{"formula": "Y4AgAu2", "sg": "R-3m", "xc": "r2SCAN", "mean Y Bader volume [Å3]": 18.1, "mean Ag Bader volume [Å3]": 27.5, "mean Au Bader volume [Å3]": 40.1}
{"formula": "SrCoAgGe", "sg": "P4/nmm", "xc": "r2SCAN", "formation energy [eV/atom]": -0.26}
{"formula": "Bi2WO4(TeO3)2", "sg": "C2/c", "xc": "r2SCAN+rVV10", "modulus of rigidity [GPa]": 30.5, "modulus of elasticity [GPa]": 78.7, "ν": 0.29, "crystal density [g cm⁻³]": 7.93, "incompressibility K [GPa]": 61.1, "universal elastic anisotropy (A_U)": 1.3}
{"formula": "TlBe2NpCl8", "sg": "R-3", "xc": "r2SCAN+U", "formation energy [eV/atom]": -1.79}
{"formula": "MoGaAl", "sg": "P1", "xc": "r2SCAN", "Mo 4d PDOS at E_F (states/eV/Mo atom)": 0.56, "Ga 4s PDOS at E_F (states/eV/Ga atom)": 0.018, "Ga 4p PDOS at E_F (states/eV/Ga atom)": 0.096, "Al 3p PDOS at E_F (states/eV/Al atom)": 0.088}
{"formula": "C16H14N2OS", "sg": "P21", "xc": "r2SCAN+rVV10", "linear pressure coefficient of E_g [meV/GPa]": -94.6, "calculated ∂E_g/∂(ln V) [eV]": 1.10, "calculated V(∂E_g^dir/∂V) [eV]": 1.09, "incompressibility K [GPa]": 11.6}
{"formula": "CrNbTe5", "sg": "P21/m", "xc": "r2SCAN+rVV10", "⟨q_Bader⟩(Cr) [e]": 0.98, "⟨q_Bader⟩(Nb) [e]": 1.28, "⟨q_Bader⟩(Te) [e]": -0.45}
{"formula": "Yb2PdGe6", "sg": "Amm2", "xc": "r2SCAN", "Drude plasma frequency [eV]": 3.74, "√⟨v_F²⟩ [×10⁵ m/s]": 4.27, "figure of merit ρ_0λ [×10⁻¹⁶ Ω m²]": 17.1, "lowest free-carrier plasma energy [eV]": 1.92, "largest principal plasma frequency [eV]": 4.40, "product of resistivity and electron mean free path along the most favourable axis [×10⁻¹⁶ Ω m²]": 12.5}
{"formula": "MgCuAgIn", "sg": "F-43m", "xc": "r2SCAN", "remark": "metallic, and in good metals electrons carry most of the heat", "B/G ratio": 2.74, "compressional wave velocity [km/s]": 4.14, "S-wave velocity V_S [km/s]": 2.05, "mean acoustic wave velocity [km/s]": 2.31, "Debye temperature θ_D [K]": 266, "amorphous limit of the lattice thermal conductivity [W/m-K]": 0.69}
{"formula": "Mg8In2Sb", "sg": "C2/m", "xc": "r2SCAN", "Im ε_inter at ħω = 0.5 eV": 143, "Im ε_inter at ħω = 0.75 eV": 86, "Im ε_inter at ħω = 1 eV": 60, "Im ε_inter at ħω = 1.25 eV": 40, "Im ε_inter at ħω = 1.5 eV": 32, "Im ε_inter at ħω = 2 eV": 20}
{"formula": "LaMgSb3", "sg": "Pbcm", "xc": "r2SCAN+rVV10", "density of states at the Fermi level [per eV per atom]": 0.32}
{"formula": "BaBi2F12", "sg": "P1", "xc": "r2SCAN+rVV10", "electron effective mass m_e* (2° off the b-axis) [m_0]": 1.0, "electron effective mass along a direction 24° from [100] [m_0]": 1.4, "m_e* at 13° from the ab-plane normal [m_0]": 1.6}